Computed values

formula; symmetry; system; functional; remark; computed electronic band gap [eV]
ZnScInO4(11-20); R3m, #160; film thickness 5.1 Å; DFT (r2SCAN); -; 2.21
ZrHfCo4Si4; C2/m, #12; -; r²SCAN+rVV10; -; 0.00
VS2; P-3m1, #164; ultrathin sheet, 1 ML; r²SCAN+rVV10; -; 0.00
ordered PbS0.6Se0.4; R-3m, #166; -; DFT (PBE); doubtful: the gap is so narrow that the bands may be crossed or inverted; 0.13